With r2SCAN, we obtain for LaNi3Cu2 [P6/mmm] a total magnetic moment per atom of 0.00 μ_B/atom. Calculations on ordered Hf0.125Zr0.875O2 [P1] with HSE06 yield a calculated energy gap of 5.52 eV. Calculations on the (011) surface of Ba2InGaO5 [Imma] with r2SCAN yield an ionisation energy of 3.96 eV. Calculations on the Fe13Ge3(100) surface [Pm-3m] with RPBE yield a RPBE adsorption energy of H of -0.31 eV, a RPBE adsorption energy of N of -0.97 eV and a RPBE adsorption energy of H relative to that of N of 0.658 eV.